PBEsol run on LaSi, (001) film, about 12 Å thick, with Y for the outermost La finished: E_vac − E_F = 3.65 eV
r2SCAN run on Si₃Ta₅ [Fmmm, #69], Mn_Si (10-fold site), 1 in 12 finished: unit-cell parameter a = 9.257 Å, b-axis lattice constant = 9.258 Å, c-axis lattice parameter = 11.87 Å, mean distance between the dopant and its 10 nearest neighbours = 2.781 Å, volume change per atom = 0.652 %
r2SCAN run on Al₄Co₂TaTi [Pmm2, #25], V_Ti×, 32-atom cell, from the pure elements finished: energy of formation = 3.59 eV
MS0 run on Ba₃FeO₉Ta₂ [P3̄m1, #164] finished: density of states within about 0.4 eV of the Fermi energy = 0.211 states/eV per atom, spin polarization ratio near the Fermi energy = -99.98 %, highest spin magnetic moment among all atomic sites = 3.765 μB